Within HSE06-D3//r2SCAN+rVV10, octafluorocyclobutane adsorbed on bare GaN(10-10) (molecularly adsorbed at 1.01 per nm²) (remark: not checked against measurements) is found to have an E_ads (negative for stable adsorption) of -0.45 eV.
Si–Si bond scission by NH2O⁻ in water for the silicon model cluster SiH(SiH3)F–SiH3 (1 M etchant, 3 more waters treated explicitly, associative channel) was studied in LC-ωPBE-D3(BJ)/SMD//B3LYP-D4 (remark: this method missed its lab check; no saddle was found, so a constrained structure stands in for it), where its first transition-state free energy referenced to the reactants at infinite separation (silicon–oxygen bond formation, 25 °C) equals 29.3 kJ mol⁻¹ and its free energy of the second transition state (Si–Si bond breaking) with respect to the isolated reactants at 25 °C equals 31.2 kJ mol⁻¹.
the transition state for the gas-phase ligand-exchange reaction Sn(CH3)4 + Si2H6 → SnH(CH3)3 + CH3SiH2SiH3 (reaction path with 2S+1 = 1) was studied in ωB97X-D3(BJ), where its interatomic distance R(Sn-C) of the cleaving bond equals 2.40 Å, its Mayer bond order for the Sn-C bond being cleaved equals 0.45, its interatomic distance R(Si-H) of the cleaving bond equals 1.62 Å, its Mayer bond order for the Si-H bond being cleaved equals 0.55, its distance between the Sn and H atoms of the bond being made equals 2.09 Å and its forming-bond Sn-H Mayer BO equals 0.28.
Within PBEsol ΔSCF on r2SCAN+rVV10 geometries, a C atom (in C6H18N3Ti; bonded to 3 H and N; C-N 1.44 Å; one of 5 alike) of the adsorbed product of the step Ti(NMe2)4 → Ti(NMe2)3* + NMe2* on p(2×2) asymmetric-dimer reconstruction of clean Si(100) (areal coverage of 0.85 per square nanometer) (remark: its lab check passed, but had no case like this; the product may have lower forms) is found to have a C 1s binding energy (referenced to the vacuum level of the adsorbate-free surface, calibrated to one measured line) of 290.92 eV.